Calculated properties

Task: estimate the Stillinger-Weber (force field) result for Zn<sub>6</sub>TeS<sub>5</sub> in P31m, no. 157.
Answer: bulk modulus 76 GPa

Task: estimate the SevenNet-0 (machine-learned potential) result for CuAgBa<sub>2</sub>O<sub>4</sub> in P4/mmm, no. 123.
Answer: bulk modulus 76 GPa

Q: What does DFT (r2SCAN) give for the (100) surface of Rb4OBr2 in I4/mmm (5.4 Å film)?
A: The electron affinity is 1.02 eV.

Task: estimate the hybrid DFT (HSE06) result for CoCuSnBi in P3m1.
Answer: calculated band gap 0.00 eV

Q: What does DFT (r2SCAN) give for a neutral tungsten vacancy in WTa<sub>3</sub> in R-3m, no. 166 (32 atoms/cell)?
A: The density of states within about 0.4 eV of the Fermi level is 1.013 states/eV per atom.

Task: estimate the DFT (r2SCAN) result for Ga<sub>6</sub>As<sub>4</sub>PSb in P1, no. 1.
Answer: volume 23.5 Å³/atom

Task: estimate the DFT (r2SCAN) result for a neutral selenium vacancy (next to 1 Pt and 2 Te) in a sheet of PtTeSe<sub>4</sub> (36 atoms/cell).
Answer: ionization energy 5.34 eV

Task: estimate the DFT (r2SCAN) result for zinc substituting for sodium (site 1 of 2) in SnSrNa<sub>2</sub>Cl<sub>6</sub> in R3, no. 146 (1 out of 8).
Answer: substitution energy 3.88 eV

Q: What does HISS give for anti-ThCr2Si2-type BiGd<sub>2</sub>O<sub>2</sub>?
A: The largest spin moment on one atom is 6.848 μB.

Task: estimate the SevenNet-0 (machine-learned potential) result for a neutral indium vacancy (next to 2 As and 2 P) in In<sub>4</sub>P<sub>3</sub>As in Pmm2, no. 25 (pure-element reservoirs, 32-atom supercell).
Answer: defect formation energy 1.98 eV

Task: estimate the HISS result for SnGeSi6 in P3m1.
Answer: calculated widest gap near the Fermi level 0.632 eV and calculated gap between filled and empty levels 0.632 eV

Q: What does r2SCAN+rVV10 give for TaZrHfTe<sub>6</sub> in Cm, no. 8?
A: The energy of formation is -0.79 eV/atom.

Q: What does optPBE-vdW give for Cu3Au-type Ni<sub>3</sub>Mn (remark: doubtful: the average over energy may be far from the value at the Fermi level itself, and can even change the other way)?
A: The density of states within about 0.4 eV of the Fermi level is 1.172 states/eV per atom and the spin polarisation near the Fermi level is 8.77 %.

Q: What does hybrid DFT (HSE06) give for the Zr<sub>2</sub>N (001) surface in I4<sub>1</sub>/amd, no. 141 (slab thickness = 9.5 Å) (remark: doubtful: it includes the strain energy of another functional's geometry)?
A: The surface energy is 1.88 J/m2.

Task: estimate the DFT (PBEsol) result for the Au<sub>6</sub>Sr<sub>2</sub>Ba (10-10) surface in P6/mmm, no. 191 (slab thickness = 21.4 Å).
Answer: surface energy 0.84 J/m2

Q: What does DFT (r2SCAN) give for the TlHoS<sub>2</sub> (11-20) surface in R-3m, no. 166 (slab thickness = 4.0 Å) (remark: not the ground state)?
A: The surface energy is 0.54 J/m2.

Q: What does BLYP give for a freestanding sheet of Sb<sub>4</sub>STe<sub>5</sub> (remark: doubtful)?
A: The electron affinity is 3.78 eV.

Q: What does DFT (r2SCAN) give for Ti<sub>2</sub>Cd<sub>2</sub>TlCs<sub>3</sub>O<sub>8</sub> in P-4, no. 81 (remark: doubtful: the cell and its end members may not have kept one structure)?
A: The energy of mixing from Cs2CdTiO4 and Tl2CdTiO4 in the I-4 structure is 1.606 meV/atom.

Q: What does hybrid DFT (HSE06) give for In<sub>3</sub>Ti<sub>5</sub> in Cmmm, no. 65?
A: The density of states within about 0.4 eV of the Fermi level is 0.762 states/eV per atom.

Task: estimate the hybrid DFT (HSE06) result for sulfur substituting for phosphorus (site 2 of 5) in Ga<sub>2</sub>In<sub>4</sub>P<sub>5</sub>As in Cm, no. 8 (1 out of 15) (remark: doubtful).
Answer: substitution energy 0.57 eV

Task: estimate the HSE12s result for a neutral cadmium vacancy (next to 3 Se and 1 Te) in Cd<sub>4</sub>MgSe<sub>2</sub>Te<sub>3</sub> in Cm, no. 8 (30 atoms/cell) (remark: doubtful: the moment doesn't fit the electron count, so bands are partly filled on this k-mesh).
Answer: calculated widest gap near the Fermi level 1.488 eV, calculated gap between filled and empty levels 0.000 eV, net spin moment of the cell 1 μB and largest spin moment on one atom 0.334 μB

Task: estimate the DFT (r2SCAN) result for Y substituting for Zr in ZrNiGa in P-62m (1 in 9).
Answer: density of states within about 0.4 eV of the Fermi level 0.414 states/eV per atom

Task: estimate the hybrid DFT (HSE06) result for the ZnPt<sub>2</sub>Rh (10-10) surface in R-3m, no. 166 (slab thickness = 7.9 Å).
Answer: density of states within about 0.2 eV of the Fermi level 0.420 states/eV per atom and largest spin moment on one atom 1.555 μB

Task: estimate the hybrid DFT (HSE06) result for the AlInPSb (010) surface in Cc, no. 9 (slab thickness = 17.0 Å).
Answer: calculated smallest direct gap 1.831 eV

Task: estimate the DFT (PBEsol) result for a film with its surfaces parallel to the (010) planes of W<sub>3</sub>Ta (~9 Å thick ({110} of the parent cubic lattice), outermost Ta replaced by Mo).
Answer: mean distance to the nearest neighbour 2.672 Å, height between the outermost atoms 6.626 Å and distance from a replaced site to the nearest atom of the rest of the film 2.637 Å

Q: What does mTASK give for a freestanding sheet of InClBr<sub>2</sub> in P1, no. 1 (thickness of 2 layers)?
A: The electron affinity is 3.42 eV.

Task: estimate the rev-vdW-DF2 result for trigonal TaHfS2Se2 in P3m1.
Answer: density of states within about 0.4 eV of the Fermi level 0.346 states/eV per atom

Task: estimate the DFT (r2SCAN) result for GaBPSb in P3m1, no. 156.
Answer: lattice constant a 3.755 Å and lattice constant c 6.291 Å

Task: estimate the DFT (r2SCAN) result for Sr2NbO4 in I4/mmm.
Answer: density of states within about 0.4 eV of the Fermi level 0.359 states/eV per atom

Task: estimate the DFT (PBEsol) result for copper substituting for palladium (next to 4 Fe and 8 Ni) in Ni<sub>4</sub>Pd<sub>2</sub>FeMn in P4/mmm, no. 123 (25% Cu doping, +0.5% biaxial strain in the (001) plane).
Answer: lattice constant a 3.660 Å, lattice constant c 7.027 Å, mean distance from the doped site to its 12 nearest neighbours 2.509 Å and change in volume per atom -1.840 %

Task: estimate the hybrid DFT (HSE06) result for zinc substituting for tin in SnAl<sub>5</sub>CaBa<sub>4</sub> in P-6m2, no. 187 (1 out of 4).
Answer: substitution energy 2.02 eV

Q: What does WC give for TiRuRhAl in F-43m (remark: doubtful: it includes the strain energy of another functional's geometry)?
A: The energy of formation is -0.95 eV/atom.